{"compound": "fluorinated wurtzite-phase ZnO(10-10) in a rearranged configuration with surface fluorine, at an adsorbed HF loading of 6.0/nm²", "system": "removal of one surface atom as H2O(g), 1.34 nm² supercell", "method": "RPBE//r2SCAN+rVV10", "remark": "not checked against measurements; a rebuilt layer, which a real surface needn't reach; an upper bound", "energy of removal at the most favourable site found, using surface ligands where any are needed [eV]": 1.38}
{"compound": "rearranged form of fluorinated β-Ga2O3(010), with terminal F and bridging F, after adsorbing 5.8 HF per nm²", "system": "removal of one surface atom as H2O(g), 1.37 nm² cell", "method": "HSE06//r2SCAN+rVV10", "remark": "not checked against measurements; a rebuilt layer, which a real surface needn't reach; an upper bound", "energy of removal at the most favourable site found, using surface ligands where any are needed [eV]": 1.07}
{"compound": "O adsorbed on clean W(110), coverage 7.1 nm⁻²", "system": "removal of one surface atom as WO3(g), 0.85 nm² supercell", "method": "r2SCAN+rVV10", "remark": "not checked against measurements; an upper bound", "energy of removal at the most favourable site found, using surface ligands where any are needed [eV]": 12.02}
{"compound": "initially bare cubic TaN(100), after replacing 1.3 N per nm² by O", "system": "removal of one surface atom as TaO(g), 0.77 nm² supercell", "method": "r2SCAN+rVV10", "remark": "not checked against measurements; a rebuilt layer, which a real surface needn't reach; an upper bound; r2SCAN+rVV10's magnetism here may be an artefact; the starting surface has a lower form", "energy of removal at the most favourable site found, using surface ligands where any are needed [eV]": 7.53}
{"compound": "initially bare Ir(111), after adsorbing 5.2 F per nm²", "system": "removal of one surface atom as IrF(g), 0.76 nm² cell", "method": "r2SCAN+rVV10", "remark": "not checked against measurements; an upper bound", "energy of removal at the most favourable site found, using surface ligands where any are needed [eV]": 8.17}
{"compound": "initially bare AlN(10-10), after adsorbing 8.6 H per nm²", "system": "removal of one surface atom as NH3(g), 0.93 nm² cell", "method": "r2SCAN+rVV10", "remark": "not checked against measurements; an upper bound", "energy of removal at the most favourable site found, using surface ligands where any are needed [eV]": 6.09}
{"compound": "initially bare Al(110), after adsorbing 17.8 O per nm²", "system": "removal of one surface atom as Al(g), 0.90 nm² cell", "method": "r2SCAN+rVV10", "remark": "not checked against measurements; a rebuilt layer, which a real surface needn't reach; an upper bound", "energy of removal at the most favourable site found, using surface ligands where any are needed [eV]": 4.08}
{"compound": "originally adsorbate-free (111) facet of bixbyite Y2O3 after an uptake of 1.5 HF per nm²", "system": "removal of one surface atom as H2O(g), 1.94 nm² supercell", "method": "RPBE//r2SCAN+rVV10", "remark": "not checked against measurements; an upper bound", "energy of removal at the most favourable site found, using surface ligands where any are needed [eV]": 2.62}
{"compound": "Si0.5Ge0.5(100)-(2×1) with one H per dimer atom, after adsorption of 0.8 HF per nm²", "system": "removal of one surface atom as GeH2(g), 1.23 nm² supercell", "method": "r2SCAN+rVV10", "remark": "not checked against measurements; a rebuilt layer, which a real surface needn't reach; an upper bound; one random arrangement of the alloy", "energy of removal at the most favourable site found, using surface ligands where any are needed [eV]": 4.14}
{"compound": "α-cristobalite SiO2(101) with 4.9 F per nm², after adsorbing 3.7 HF per nm²", "system": "removal of one surface atom as H2O(g), 1.63 nm² cell", "method": "rev-vdW-DF2//r2SCAN+rVV10", "remark": "not checked against measurements; a rebuilt layer, which a real surface needn't reach; an upper bound", "energy of removal at the most favourable site found, using surface ligands where any are needed [eV]": 0.24}
{"compound": "clean p(2×2)-reconstructed Si(100) surface with asymmetric (buckled) dimers after uptake of 5.1 F atoms/nm²", "system": "removal of one surface atom as SiF2(g), 1.18 nm² supercell", "method": "rev-vdW-DF2//r2SCAN+rVV10", "remark": "not checked against measurements; an upper bound", "energy of removal at the most favourable site found, using surface ligands where any are needed [eV]": 4.03}
{"compound": "Cl adsorbed on clean Pt(111), coverage 5.0 nm⁻²", "system": "removal of one surface atom as Pt(g), 0.80 nm² supercell", "method": "rev-vdW-DF2//r2SCAN+rVV10", "remark": "not checked against measurements; an upper bound", "energy of removal at the most favourable site found, using surface ligands where any are needed [eV]": 6.04}
{"compound": "initially bare amorphous InGaZnO4, after adsorbing 12.0 HBr per nm²", "system": "removal of one surface atom as H2O(g), 1.16 nm² cell", "method": "RPBE//r2SCAN+rVV10", "remark": "not checked against measurements; a rebuilt layer, which a real surface needn't reach; an upper bound; one patch of a glass that a learned potential made", "energy of removal at the most favourable site found, using surface ligands where any are needed [eV]": 0.15}
{"compound": "a-HfO2 (initially 6.7 OH/nm²) with 6.7 OH/nm² replaced by Cl", "system": "removal of one surface atom as HfCl4(g), 1.20 nm² supercell", "method": "RPBE//r2SCAN+rVV10", "remark": "not checked against measurements; a rebuilt layer, which a real surface needn't reach; an upper bound; one patch of a glass that a learned potential made", "energy of removal at the most favourable site found, using surface ligands where any are needed [eV]": 2.09}
{"compound": "4H-SiC(0001) surface with one OH on every topmost Si atom, after substitution of F for 6.1 OH per nm²", "system": "removal of one surface atom as CF4(g), 0.98 nm² supercell", "method": "HSE06//r2SCAN+rVV10", "remark": "not checked against measurements; an upper bound; on the hexagonally stacked one of this polytype's two terraces; the starting surface has a lower form", "energy of removal at the most favourable site found, using surface ligands where any are needed [eV]": 15.86}
{"compound": "initially bare (100) surface of TiN after N→O exchange of 1.4 per nm²", "system": "removal of one surface atom as NO(g), 0.71 nm² supercell", "method": "rev-vdW-DF2//r2SCAN+rVV10", "remark": "not checked against measurements; an upper bound", "energy of removal at the most favourable site found, using surface ligands where any are needed [eV]": 9.72}
{"compound": "1L-MoS2 after adsorption of 5.7 H/nm²", "system": "removal of one surface atom as H2S(g), 1.40 nm² supercell", "method": "HSE06//r2SCAN+rVV10", "remark": "not checked against measurements; an upper bound; this coverage is unstable against its neighbours, or a lower structure was missed", "energy of removal at the most favourable site found, using surface ligands where any are needed [eV]": -1.95}
{"compound": "rearranged F-bearing amorphous Al2O3 surface in which 5.4 O atoms per nm² have each been replaced by 2 F", "system": "removal of one surface atom as AlF3(g), 1.11 nm² supercell", "method": "HSE06//r2SCAN+rVV10", "remark": "not checked against measurements; a rebuilt layer, which a real surface needn't reach; an upper bound; one patch of a glass that a learned potential made", "energy of removal at the most favourable site found, using surface ligands where any are needed [eV]": 2.88}
{"compound": "originally adsorbate-free (111) facet of bixbyite In2O3 after an uptake of 6.8 HF per nm²", "system": "removal of one surface atom as H2O(g), 1.78 nm² supercell", "method": "RPBE//r2SCAN+rVV10", "remark": "not checked against measurements; a rebuilt layer, which a real surface needn't reach; an upper bound", "energy of removal at the most favourable site found, using surface ligands where any are needed [eV]": 0.39}
{"compound": "initially bare anatase TiO2(101), after replacing 5.2 O per nm² by 2 F each", "system": "removal of one surface atom as TiF4(g), 1.16 nm² cell", "method": "rev-vdW-DF2//r2SCAN+rVV10", "remark": "not checked against measurements; an upper bound", "energy of removal at the most favourable site found, using surface ligands where any are needed [eV]": 2.81}
{"compound": "hydroxylated rutile SnO2(110), with 4.7 terminal OH and 4.7 bridging OH per nm², after replacing 4.7 OH per nm² by F", "system": "removal of one surface atom as SnF4(g), 1.29 nm² supercell", "method": "RPBE//r2SCAN+rVV10", "remark": "not checked against measurements; an upper bound; sensitive to the slab's thickness", "energy of removal at the most favourable site found, using surface ligands where any are needed [eV]": 5.19}
{"compound": "O adsorbed on clean Cu(100), coverage 1.0 nm⁻²", "system": "removal of one surface atom as CuO(g), 1.01 nm² supercell", "method": "RPBE//r2SCAN+rVV10", "remark": "not checked against measurements; an upper bound", "energy of removal at the most favourable site found, using surface ligands where any are needed [eV]": 4.68}
{"compound": "initially clean (010) facet of α-phase MoO3 with HF adsorbed to a surface density of 1.5 × 10¹⁴ molecules/cm²", "system": "removal of one surface atom as H2O(g), 1.29 nm² supercell", "method": "r2SCAN+rVV10", "remark": "not checked against measurements; an upper bound; the slab may be too thin", "energy of removal at the most favourable site found, using surface ligands where any are needed [eV]": 1.56}
{"compound": "initially clean diamond(100)-(2×1) with symmetric dimers after adsorption of 7.9 O atoms per nm²", "system": "removal of one surface atom as CO(g), 1.01 nm² supercell", "method": "RPBE//r2SCAN+rVV10", "remark": "not checked against measurements; a rebuilt layer, which a real surface needn't reach; an upper bound; its electronic state is in doubt; r2SCAN+rVV10's magnetism here may be an artefact", "energy of removal at the most favourable site found, using surface ligands where any are needed [eV]": 1.45}